Calculated properties

When a (001) film of CsF2 (approx. thickness 11 Å, Cl instead of the outermost F) is calculated with DFT-r2SCAN, the vacuum work function is 6.5 eV.